Computed values

Within TASK, a Ge vacancy near the SiO2/Si0.75Ge0.25(110) interface (Si0.75Ge0.25 strained to Si) (2.8 Å into the Si0.75Ge0.25 from interface 1, at a site bonded to 4 Si) (remark: one site in one model; a metastable level in HSE06; the defect moves or rebonds away from this site; a nearby site is lower; a lower state of another sort isn't counted; its rebonding leaves an atom further out short of a bond; not converged with the cell's size; the same calculation in HSE06 missed its lab check) is found to have a Fermi level position above the Si0.75Ge0.25 VBM where the stable charge state changes between -2 and -3 of 0.67 eV.
The complex formed by Sn substituting for Hf and N substituting for O in baddeleyite-type hafnia (charge +2, at a 3-fold site of O, C1 symmetry) was studied in HSE06 at r²SCAN's lattice, where its length of the defect's N-O bond equals 1.381 angstrom.
Within HSE06-D3(BJ)//r²SCAN+rVV10, the ligand transfer F* + AlCl2(CH3) → Cl* + AlFCl(CH3), which hands Cl to a top Sn atom (originally bonded to 5 O and 1 F) on SnO2(110) (rutile, fluorinated, F coverage 9.3 nm⁻²) (1.29 nm² cell) (remark: r2SCAN+rVV10 missed its lab check on barriers; a lower path may exist; sensitive to the slab's thickness) is found to have an activation energy Ea, referenced to the adsorbed state of 0.30 eV, a relative energy of the transition state, with the separated reactants as zero of -1.07 eV and an energy barrier of the back reaction from the adsorbed products of 0.63 eV.
Within DFT-r2SCAN, an O atom (bonded to 3 Ga; 3.10 Å from the defect) at an O vacancy (charge +2; the missing O was bonded to 2 Ga and 2 Zn; nearest metals Ga at 2.1 Å, Ga at 2.3 Å, Zn at 2.4 Å, Zn at 2.7 Å and Ga at 3.6 Å) in Ga-Zn-O in the amorphous phase (Ga:Zn at. ratio 2:1) (remark: such values missed their lab check; a learned potential made the glass; the sign means little, as η is near 1) is found to have a C_Q(¹⁷O) of 4.01 MHz and a quadrupolar asymmetry parameter ηQ of 0.92.
Within rev-vdW-DF2, Al(CH3)2Cl* dissociation to Al(CH3)2* + Cl* on the (110) face of Al-terminated Al3Ta carrying 3.6 N(CH3)2 per nm² (1.4 nm² cell) (remark: this method missed its lab check on clean surfaces' barriers; the layer rearranges into a higher form than its reference, and a lower one may exist; the clean surface's value is doubtful) is found to have an ETS(covered) − ETS(clean), both relative to the gas phase of 0.85 eV.
Within rev-vdW-DF2, the SiH3CH3* → CH3* + SiH3* step on Si-terminated tetragonal-phase MoSi2(112) at a CO pre-coverage of 9.7 nm⁻² (1.24 nm² cell) (remark: this method missed its lab check on clean surfaces' barriers; the layer has a lower arrangement that the search missed; the barrier may be too high, as the path starts above the reactants' lowest state; the surface itself rearranges; counts from the reactant's rearranged layer; the top may be too high, as its layer is in a higher form than the reactant's; may include a further rebuilding of the surface; only an estimate, as no saddle converged) is found to have an apparent activation energy relative to the gas-phase reactant of 2.17 eV.
An O atom (bonded to 4 In and 1 Zn; 3.06 Å from the defect) at interstitial H (charge +1; as a hydroxyl; nearest metals Zn at 2.4 Å, In at 2.6 Å, Zn at 2.7 Å, In at 2.7 Å and In at 2.8 Å) in In-Zn-O in the amorphous phase (In:Zn at. ratio 5:1) was studied in HSE06 on r²SCAN geometries (remark: such values missed their lab check; a learned potential made the glass), where its C_Q(¹⁷O) equals -2.06 MHz.
An O atom (bonded to 1 Ga and 3 Zn; 3.18 Å from the defect) at an O vacancy holding one H (charge -1; as H on metal; the missing O was bonded to 1 Ga and 3 Zn; nearest metals Zn at 1.9 Å, Zn at 2.0 Å, Ga at 2.1 Å, Zn at 2.7 Å and Ga at 2.8 Å) in amorphous phase of In-Ga-Zn-O with 1:3:6 cation stoichiometry was studied in HSE06 on r²SCAN geometries (remark: such values missed their lab check; a learned potential made the glass; metals trap two of the electrons, and in HSE06 such forms are almost never as stable as charge +1; the sign means little, as η is near 1), where its C_Q(¹⁷O) equals 2.73 MHz.